First-principles data

Calculations on InAlGa2P4 [Amm2] with hybrid DFT (HSE06) yield a formation energy of -0.5 eV/atom.
With LAK, we obtain for Mn2FeNi [Pmm2] (remark: doubtful: a missing or small moment may come from starting with too little spin, or none) a formation energy of 0.9 eV/atom.
With DFT (LDA), we obtain for Sc2SnSe2S2 [Cm] a formation energy of -1.5 eV/atom.
Calculations on B7N6Sb [R3m] with PET-OMat-S (machine-learned potential) yield a formation energy of -0.7 eV/atom.
With PET-MAD-S 1.6 (machine-learned potential), we obtain for Ga2SbTe4 [I4/m] a formation energy of -0.2 eV/atom.
Calculations on Na2Mg2AsBi [P4mm] with DFT (r2SCAN) yield a formation energy of -0.6 eV/atom.
With DFT-PBEsol, we obtain for Mg2AsP3 [C2] a formation energy of -0.4 eV/atom.
With vdW-DF-cx, we obtain for Zr2Se3Te [P3m1] a formation energy of -1.2 eV/atom.
Calculations on Nb3V2Cr [Cmmm] with PET-OMat-S (machine-learned potential) yield a formation energy of 0.1 eV/atom.
With optB88-vdW, we obtain for CsAuF4 [Immm] (remark: doubtful: it includes the strain energy of another functional's geometry) a formation energy of -1.9 eV/atom.
With r2SCAN+rVV10, we obtain for SnPbSi2S6 [P312] a formation energy of -0.7 eV/atom.
With WC, we obtain for SrCu3Ag2 [Imm2] a formation energy of 0.1 eV/atom.